In2Ga4Te3S3 (space group Cm, #8) by MACE-MPA-0+D3(BJ) (machine-learned potential) -> lowest optical phonon at the zone centre (negative if imaginary) 38.33 cm⁻¹
Ba2LaSbO6 (space group R-3), -1% biaxial strain in the (0001) plane by PBEsol -> lowest optical phonon at the zone centre (negative if imaginary) -32.20 cm⁻¹, mean electronic relative permittivity 4.370, long-wavelength refractive index (mean over directions) 2.090, birefringence (extraordinary less ordinary index) -0.022
Y3CuO6 (space group P-1) by MACE-MPA-0 (machine-learned potential) -> lowest optical phonon at the zone centre (negative if imaginary) 82.85 cm⁻¹
Sn3Ti3CoSeS (space group P-6, #174) by PBEsol -> lowest optical phonon at the zone centre (negative if imaginary) -97.86 cm⁻¹
Ag4AuIn3 (space group P2/m, #10) by PET-OMat-S (machine-learned potential) -> lowest optical phonon at the zone centre (negative if imaginary) 35.29 cm⁻¹
TiMnIrRu (space group P4_2/mmc, #131) by PBEsol -> lowest optical phonon at the zone centre (negative if imaginary) 114.3 cm⁻¹
PtAg3 (space group Pm-3m) by r²SCAN -> lowest optical phonon at the zone centre (negative if imaginary) 111.0 cm⁻¹
In4Ga2Sb3As3 (space group P-4m2, #115) by PET-MAD-S 1.6 (machine-learned potential) -> lowest optical phonon at the zone centre (negative if imaginary) 35.56 cm⁻¹
Cd2SnSeTe2 (space group Immm, #71) by PET-OMat-S (machine-learned potential) -> lowest optical phonon at the zone centre (negative if imaginary) -43.10 cm⁻¹
Ti4Ir3 (space group R-3, #148) by PBEsol -> lowest optical phonon at the zone centre (negative if imaginary) 64.36 cm⁻¹
sodium niobate (space group Pm-3m, #221), at 8 GPa by PBEsol -> lowest optical phonon at the zone centre (negative if imaginary) -152.6 cm⁻¹
CoAu7Si2 (space group I4/mmm, #139) by MACE-MPA-0 (machine-learned potential) -> lowest optical phonon at the zone centre (negative if imaginary) 35.97 cm⁻¹
Ni7Al (space group Fm-3m, #225) by MEAM (force field) -> lowest optical phonon at the zone centre (negative if imaginary) 130.4 cm⁻¹
CaCdMo2O8 (space group I-4, #82) by PBEsol -> lowest optical phonon at the zone centre (negative if imaginary) 98.22 cm⁻¹, mean electronic relative permittivity 4.551, onset of strong absorption (10 per μm) 3.674 eV, reflectance at 589 nm 18.48 %, refractive index at 589 nm 2.508, extinction coefficient at 589 nm 0.000
Ag7Cu (space group Cmmm, #65) by PET-MAD-S 1.6 (machine-learned potential) -> lowest optical phonon at the zone centre (negative if imaginary) 63.09 cm⁻¹
C2H3P5O2 (space group P212121) by rVV10 -> lowest optical phonon at the zone centre (negative if imaginary) 16.06 cm⁻¹